r2SCAN gives Sc2Fe7 [C2/m] (remark: doubtful: it includes the strain energy of another functional's geometry) a ΔE_f of -0.06 eV atom⁻¹. PBEsol+DMFT predicts that TaNb2WCo8 [P3m1] has a max. long-lived d moment (PM state) of 0.313 μ_B, a maximum short-time (τ = 0) d-shell moment of 1.750 μ_B and a quasiparticle mass renormalisation of 1.386. r2SCAN gives Li2Ba7Sn2P12O40 [P-1] an electron effective mass m* of 2.70 m_e. LDA gives V2Ti2O7 [Fd-3m] a largest single-site spin moment (m_max) of 1.879 μ_B.